β-molybdenum monoboride [Cmcm, no. 63], under biaxial strain of +0.8% in the (001) plane by r2SCAN → maximum distance from B to its first-shell neighbors 1.841 Å, (001) out-of-plane strain -0.547 %
CrB-type nickel monoboride by r2SCAN → maximum distance from B to its first-shell neighbors 1.783 Å
Mg2BN2Br [C2/c], at 2 GPa by r2SCAN → maximum distance from B to its first-shell neighbors 1.332 Å, dilatation ΔV/V -2.749 %
AlIn<sub>2</sub>BAs<sub>4</sub> [Amm2, no. 38], under an applied pressure of 2 GPa by r2SCAN → maximum distance from B to its first-shell neighbors 2.294 Å, dilatation ΔV/V -2.630 %
AlB<sub>2</sub>N<sub>3</sub> [Cm, no. 8], under biaxial strain of -1% in the (001) plane by r2SCAN+rVV10 → maximum distance from B to its first-shell neighbors 1.481 Å, (001) out-of-plane strain 0.238 %
iron diboride [Pnma, no. 62], under an applied pressure of 20 GPa by r2SCAN → maximum distance from B to its first-shell neighbors 2.165 Å, dilatation ΔV/V -5.329 %
AlBP2 [Pmn21], +0.75% uniaxial strain along [100] by r2SCAN → maximum distance from B to its first-shell neighbors 2.093 Å, mean lateral strain ε<sub>lat</sub> -0.097 %
cadmium metaborate [Cccm, no. 66], -0.8% uniaxial deformation along [100] by r2SCAN → maximum distance from B to its first-shell neighbors 1.498 Å, mean lateral strain ε<sub>lat</sub> 0.139 %